Simulation summary

amorphous indium gallium zinc oxide (In:Ga:Zn = 1:2:1 in atomic ratio) with interstitial hydrogen (171-atom supercell, sample 3) was studied in DD-PBE0 + transition-state theory with r2SCAN prefactors (remark: a learned potential made the glass; the activation energy is too high, to judge by measurements), where its defect diffusivity at 100 °C in charge state +1, as log10(D in cm²/s) equals -17.7, its defect diffusivity at 200 °C in charge state +1, as log10(D in cm²/s) equals -14.1 and its defect diffusivity at 300 °C in charge state +1, as log10(D in cm²/s) equals -11.9.